| Compound | Case | Theory | Shortest centre–ligand Co–C bond distance [Å] | Largest Co–C separation between centre and ligand [Å] | Cp-Co-chd angle [degrees] |
|---|---|---|---|---|---|
| gaseous CoCp(chd)⁺ | doublet, cation of: (1,3-cyclohexadiene)(cyclopentadienyl)cobalt | ωB97X-D3(BJ) | 2.034 | 2.126 | 164 |